DFT results

- W2CoNi (C2/m), (010) surface, 6.9 Å film: DFT-HSE06 (remark: doubtful) WF 3.95 eV